First-principles data

Compound & Space group & Case & Theory & Result \\
\hline
beta′-MoO3 & - & substitutional Cu on the Mo site (site 2 of 2), 1 in every 8 substituted & r²SCAN & mean dopant-site bond length (CN = 4) 1.915 angstrom; change in cell volume per atom -1.722 % \\
tetragonal BaRu2BP & #107 & (100) surface plane, 6.0 Å thick & HSE06 & calculated VBM–CBM gap 0.00 eV \\